C1 O1 Ti2 (P$\bar{6}$m2, no. 187) by MS2 => mean density of states in a window of roughly ±0.2 eV centred on E$_{F}$ 0.365 states/eV per atom, average Fermi velocity 3.048 10⁵ m/s